Q: What does HSE06 hybrid DFT give for the (0001) surface of CrPt3 in P63/mmc (11.2 Å film) (remark: doubtful: the cells may be in different spin or electronic states, so their differences needn't come from the stated change)?
A: The electron work function is 5.2 eV.

Task: estimate the r2SCAN meta-GGA result for a neutral P-on-As antisite (next to 1 Al and 3 Ga) in Ga2AlP2As in P3m1 (36-atom cell).
Answer: average outward relaxation of the first-neighbor shell around the defect -0.061 Å and largest displacement of a host atom 0.066 Å

Task: estimate the SCAN+rVV10 result for the (111) surface of Ti2Rh6B in Fm-3m (18.0 Å film).
Answer: electron work function 5.4 eV

Q: What does MACE-MPA-0 (machine-learned potential) give for a substitutional platinum impurity at the gold site (PtAu) (site 3 of 4) in Au9CuIn2 in P4/mmm (sublattice concentration 1/18)?
A: The substitutional energy is -0.3 eV.

Q: What does WC give for the (100) face of Pd3Ag4 in Immm (4.2 Å thick)?
A: The electron work function is 4.4 eV.

Q: What does GGA-PBEsol give for the (11-20) face of LuTlS2 in R-3m (5.8 Å thick)?
A: The specific surface energy is 0.8 J/m^2.

Q: What does r2SCAN meta-GGA give for Ta4NbW11 in P-4m2?
A: The formation enthalpy is -0.1 eV atom⁻¹.

Q: What does DFT-LDA give for the (10-11) face of Co3Sn4 in R-3m (10.3 Å thick)?
A: The electron work function is 4.5 eV.

Q: What does GGA-PBEsol give for a neutral nickel-on-sulfur antisite defect (NiS) in NiSO4 in Cmcm (36-atom host supercell) (remark: not the ground state)?
A: The net spin magnetic moment per cell is 12 Bohr magnetons and the maximum atom-resolved spin moment is 1.556 Bohr magnetons.

Q: What does HSE06+D3(BJ) give for a substitutional calcium impurity at the zirconium site (CaZr) in ZrS3 in P21/m (sublattice concentration 1/8)?
A: The calculated widest band gap in the vicinity of the Fermi level is 1.071 eV, the calculated gap between the highest occupied and lowest unoccupied levels is 0.748 eV, the net spin magnetic moment per cell is 2 Bohr magnetons and the maximum atom-resolved spin moment is 0.246 Bohr magnetons.
Experimentally, undoped ZrS3 (monoclinic, P21/m) has an optical gap of 2.17 eV (single crystal, optical transmission).

Task: estimate the GGA-PBEsol result for LaRhAgGa2 in P4/nmm.
Answer: lowest ω_opt(Γ) (< 0 if imaginary) 45.49 cm^-1

Q: What does PET-MAD-S 1.6 (machine-learned potential) give for MgBeZn2Te4 in Pm?
A: The formation enthalpy is -0.7 eV atom⁻¹.

Q: What does r2SCAN meta-GGA give for Nb3Ta2N5 in Cm?
A: The mean bond length at the Ta site for 6-fold coordination is 2.226 Å.

Task: estimate the DFT-LDA result for the (11-20) surface of Ca3InO in P63/mmc (13.7 Å film).
Answer: calculated band gap Eg 0.0 eV

Q: What does HSE06 hybrid DFT give for the (110) surface of Pd5Cu4 in I4/mmm (11.4 Å film) (remark: doubtful: it includes the strain energy of another functional's geometry)?
A: The specific surface energy is 1.4 J/m^2.

Task: estimate the HSE06 hybrid DFT result for the (100) face of CaAuIn in Pnma (14.6 Å thick).
Answer: density of electronic states g(E) within roughly 0.2 eV on either side of the Fermi level 0.400 states/eV per atom